Computed values

formula; symmetry; theory; remark; mixing enthalpy with respect to P6222 SiO2 and P6222 GeO2 [meV per atom]
Si2GeO6; C222; DFT (r2SCAN); doubtful: it includes the strain energy of another functional's geometry; 3.163